Within PBEsol, the band of the antisymmetric Hf-Cl stretch of Cl bonded to Hf (one mode per cell) at the reacting site after the step Ga-O-H* + HfCl4 → Ga-O-HfCl3* + HCl (earlier: GaMe3 binds at O-H and loses Me as CH4, then H2O replaces the grafted group's Me with OH, releasing CH4 (twice)) on hydroxylated α-cristobalite SiO2(101) (single silanols, 4.9 OH/nm²) (1.6 nm² cell) (remark: such values missed their lab check in r2SCAN+rVV10; another conformer than in r2SCAN+rVV10; the product may have lower forms; less sure, as it couples to atoms that were held) is found to have a ν̃_harm of 363 cm-1.